Computed values

- lithium scandium sulfide (LiScS$_2$) (P$\bar{3}$m1): OFR2 ΔH$_f$ -1.9 eV atom⁻¹
- lithium magnesium hydride (Li$_2$MgH$_4$) (I4/mmm): evGW@r2SCAN calculated energy gap 5.3 eV
- Ru-Pt compound RuPt$_5$ (C2/m): AM05 mean density of states in a window of roughly ±0.2 eV centred on E$_F$ 1.459 states/eV per atom
- La-Pt-In compound LaPtIn$_3$ (I4mm), (001) plane strained biaxially by -2%: r2SCAN V/N 25 Å³ per atom